{"formula": "Sr₂TiIrO₆", "sg": "C2/m", "xc": "MACE-MPA-0 (machine-learned potential)", "formation energy [eV/atom]": -2.54}
{"formula": "ZrMo₃Se₆Te₂", "sg": "P3m1", "xc": "DFT-LDA", "remark": "doubtful: it includes the strain energy of another functional's geometry", "formation energy [eV/atom]": -0.54}
{"formula": "H₂MgF₄", "sg": "C2/m", "xc": "HSE06+D3(BJ)", "remark": "doubtful: it includes the strain energy of another functional's geometry", "formation energy [eV/atom]": -2.44}
{"formula": "Ba₂MnSO₆", "sg": "P4/mmm", "xc": "DFT (PBEsol)", "remark": "not the ground state", "formation energy [eV/atom]": -1.87}